Computed values

Crystal; Symmetry; Case; Method; Remark; Result
IrMoTi₂Si₄; Pm, no. 6; -; LDA; doubtful: the average over energy may be far from the value at the Fermi level itself, and can even change the other way; average DOS within approximately ±0.4 eV of the Fermi level 0.644 states/eV per atom
CdBa; Pm3̄m, no. 221; -; LDA; -; average DOS within approximately ±0.4 eV of the Fermi level 0.761 states/eV per atom
Pt₂GeSi; Pm, no. 6; Al on the Si site (next to 2 Ge and 6 Pt), 12.5% Al; r²SCAN; -; average DOS within approximately ±0.4 eV of the Fermi level 0.236 states/eV per atom
ZrNbO4; P-4m2; -; PW91; doubtful; average DOS within approximately ±0.4 eV of the Fermi level 0.507 states/eV per atom
MoTaSe₄; P6̄m2, no. 187; As on the Se site (next to 3 Mo), 1 in 16; PBE+D3(BJ); doubtful; average DOS within approximately ±0.4 eV of the Fermi level 0.493 states/eV per atom
Ta₂HfC₃; I4/mmm, no. 139; Zr on the Hf site, 20% Zr; r²SCAN; -; average DOS within approximately ±0.4 eV of the Fermi level 0.279 states/eV per atom
SnSiGe₂; R3m, no. 160; -; RPBE; -; average DOS within approximately ±0.4 eV of the Fermi level 0.049 states/eV per atom
L10 NiCo; P4/mmm, no. 123; Fe on the Ni site, 25% Fe; TPSS; -; "average DOS within approximately ±0.4 eV of the Fermi level 0.993 states/eV per atom; spin polarization P close to the Fermi level -64.15 %; net spin magnetization integrated over the cell 10.99 Bohr magnetons; largest atomic spin magnetic moment 2.581 Bohr magnetons"
Ga₂NAs; P3m1, no. 156; -; r²SCAN; -; average DOS within approximately ±0.4 eV of the Fermi level 0.109 states/eV per atom
NbTa₅N₆; Pm, no. 6; neutral Nb-on-Ta antisite defect (site 5 of 5), 24-atom cell; r2SCAN+rVV10; -; average DOS within approximately ±0.4 eV of the Fermi level 0.103 states/eV per atom
MoNbB₄; P6/mmm, no. 191; Hf on the Nb site, 1 in 4; vdW-DF-C09; -; average DOS within approximately ±0.4 eV of the Fermi level 0.374 states/eV per atom
HfWO4; P4/mmm; neutral Cu interstitial, 24-atom cell; GGA-PBE; -; average DOS within approximately ±0.4 eV of the Fermi level 0.536 states/eV per atom
Au₅K; P6/mmm, no. 191; Sr on the K site, 1 in 6; GGA-PBE; -; average DOS within approximately ±0.4 eV of the Fermi level 0.249 states/eV per atom
Hf₆CN₅; P2/m, no. 10; Sb on the Hf site (site 2 of 4), 16.7% Sb; vdW-DF2; -; average DOS within approximately ±0.4 eV of the Fermi level 0.267 states/eV per atom
NbHfN₂; Pmma, no. 51; neutral Nb-on-Hf antisite defect, 32-atom cell; GGA-PBEsol; -; average DOS within approximately ±0.4 eV of the Fermi level 0.375 states/eV per atom
rock-salt SnSb; Fm-3m; Ga substituting for Sb, 1 in 16; GGA-PBEsol; -; average DOS within approximately ±0.4 eV of the Fermi level 0.482 states/eV per atom
Mo₂TiSiC₄; P3m1, no. 156; neutral C-site vacancy (site 6 of 8), 48-atom cell; r²SCAN; -; average DOS within approximately ±0.4 eV of the Fermi level 0.451 states/eV per atom
Co₃CrO₈; R3̄m, no. 166; -; PBE+D3(BJ); -; "average DOS within approximately ±0.4 eV of the Fermi level 0.797 states/eV per atom; spin polarization P close to the Fermi level -13.83 %; largest atomic spin magnetic moment 1.386 Bohr magnetons"
nickel monophosphide(010); Pbca, no. 61; 10.3 Å film; GGA-PBEsol; -; average DOS within approximately ±0.4 eV of the Fermi level 0.457 states/eV per atom
SnSi₅C₄Ge₂; P1, no. 1; -; r²SCAN; -; average DOS within approximately ±0.4 eV of the Fermi level 0.075 states/eV per atom
Zr₄HfC₂N₃; Cm, no. 8; neutral H in an interstitial position, 30-atom cell; GGA-PBE; -; average DOS within approximately ±0.4 eV of the Fermi level 0.260 states/eV per atom
Ru₂LaSi₂; I4/mmm, no. 139; -; GGA-PBEsol; -; average DOS within approximately ±0.4 eV of the Fermi level 0.480 states/eV per atom
GaReBe₄; F4̄3m, no. 216; -; r²SCAN; -; average DOS within approximately ±0.4 eV of the Fermi level 0.456 states/eV per atom
ZrHf₂CN₂; I4mm, no. 107; Ti on the Hf site (next to 1 C and 5 N), 25% Ti; r²SCAN; -; average DOS within approximately ±0.4 eV of the Fermi level 0.276 states/eV per atom
Ta₂Se₃S; -; two-dimensional (2D) nanosheet; GGA-PBEsol; -; average DOS within approximately ±0.4 eV of the Fermi level 0.602 states/eV per atom
Al₈Cu₃Pt₂Co₃; Pmm2, no. 25; -; GGA-PBEsol; -; "average DOS within approximately ±0.4 eV of the Fermi level 0.383 states/eV per atom; spin polarization P close to the Fermi level 1.45 %; largest atomic spin magnetic moment 0.552 Bohr magnetons"
Al₇Pt₃MoW; P312, no. 149; -; r²SCAN; -; average DOS within approximately ±0.4 eV of the Fermi level 0.395 states/eV per atom
PtAsCu₆; Fm3̄m, no. 225; Cd on the Pt site, 1 in 4; GGA-PBEsol; -; average DOS within approximately ±0.4 eV of the Fermi level 0.369 states/eV per atom
Os₃LuB₂; P6/mmm, no. 191; P on the B site, 1 in 12; r²SCAN; -; average DOS within approximately ±0.4 eV of the Fermi level 0.529 states/eV per atom
CSi2; C2/m; As substituting for Si (next to 1 C), 12.5% As; GGA-PBE; -; average DOS within approximately ±0.4 eV of the Fermi level 0.218 states/eV per atom
MoWTe₄; -; P on the Te site (site 2 of 4) in a sheet, 6.25% P; optB88-vdW; -; average DOS within approximately ±0.4 eV of the Fermi level 0.269 states/eV per atom
Ru2CuAg; P2/m; -; AM05; -; "average DOS within approximately ±0.4 eV of the Fermi level 1.155 states/eV per atom; mixing energy relative to RuCu and RuAg in the R3̄m structure 29.25 meV per atom"